Simulation summary

According to LAK on r2SCAN geometries, an O atom (bonded to 1 In, 1 Ga and 2 Zn; 3.28 Å from the defect) at an O vacancy holding one H (charge -1; as H on metal; the missing O was bonded to 2 In and 1 Zn; nearest metals Zn at 1.7 Å, In at 1.7 Å, In at 2.3 Å, Zn at 3.2 Å and In at 3.3 Å) in low-density a-InGaZnO4 (ρ = 5.53 g/cm³) (remark: such values missed their lab check; a learned potential made the glass; metals trap two of the electrons, and in HSE06 such forms are almost never as stable as charge +1) has a ¹⁷O QCC (C_Q) of 2.09 MHz.